Calculated properties

The (0001) surface of AgCu2Al4 (R-3m, #166) (15.3-Å-thick slab) was studied in PET-OMAD-S (machine-learned potential), where its surface formation energy equals 0.87 J/m^2.